With HSE06, we obtain for LaCrO4 (I41/amd) a calculated lowest direct bandgap of 2.24 eV.
Calculations on trigonal KAsP2O8 (P-3, no. 147) with HSE06 yield a calculated lowest direct bandgap of 5.65 eV and a calculated band gap with SOC of 5.48 eV.